Calculated properties

With r2SCAN meta-GGA, we obtain for cubic LiPdIn2 in Fm-3m, no. 225 a K_0 of 81 GPa.
Calculations on tetragonal BeCN2 in I-42d, no. 122 with r2SCAN+SOC yield an energy separation of the spin-split valence bands of 0.00 meV and a conduction band spin-splitting energy of 0.00 meV.
Calculations on tetragonal CsTlTcF6 in P4_2nm, no. 102 with r2SCAN meta-GGA (remark: Some of its fitted couplings may be false, so none of these values can be relied on) yield a paramagnetic Curie temperature θ_p of 0.026 K.
Calculations on Mg3IrPd2Ga3 in P-62m with r2SCAN meta-GGA yield a volume per atom of 16.1 A^3/atom.
Calculations on trigonal NaInPaBr6 in P-31c, no. 163 with r2SCAN+rVV10 shifted to the HSE06 gap yield a photon energy at which the direct absorption coefficient reaches 1 μm⁻¹ of 4.32 eV, a theoretical onset energy in excess of the band gap E_g of 1.19 eV, a photon energy at which the direct absorption coefficient reaches 10 μm⁻¹ of 4.56 eV, a direct-transition absorption coefficient α(589 nm) of 0.00 per μm and an ideal solar cell efficiency η (thickness L = 0.5 μm, direct absorption) of 0.4 %.
Calculations on trigonal SrCaAu2P2 in P-3m1, no. 164 with r2SCAN meta-GGA yield a G of 41.0 GPa, an E-modulus of 104 GPa, a ν of 0.27, a crystallographic density D_x of 7.37 g cm⁻³, an inverse volume compressibility of 70.1 GPa and an elastic anisotropy (universal index) of 0.50.
Calculations on orthorhombic IrCuIn2 in Amm2, no. 38 with r2SCAN meta-GGA yield an unscreened plasma energy of the conduction electrons of 5.69 eV, a minimum unscreened plasma energy over polarizations of 3.78 eV, a lowest plasmon energy ħω_pl of 12.26 eV, a −ε′/ε″ (633 nm) of 0.09, an opaque-surface solar absorptance α_sol of 38 % and a luminous transmittance T_lum for a 10 nm thin film of 27 %.
With r2SCAN meta-GGA, we obtain for tetragonal MgGa2SiN4 in I-42m, no. 121 a mean Bader basin volume V_Bader of Mg of 5.1 Å3, a mean Bader basin volume V_Bader of Ga of 9.4 Å3, a mean Bader basin volume V_Bader of Si of 3.3 Å3 and a mean Bader basin volume V_Bader of N of 15.1 Å3.